First-principles data

WC gives As_P in HfPN3 (#38) (1-in-6 replacement) a computed largest gap near EF of 0.536 eV and a computed HOMO-LUMO gap of 0.536 eV.
r2SCANh predicts that cinnabar HgTe has a computed largest gap near EF of 1.457 eV and a computed HOMO-LUMO gap of 1.457 eV. In the lab, HgTe (phase not stated) shows a band gap of 0.0 eV (zero-gap material).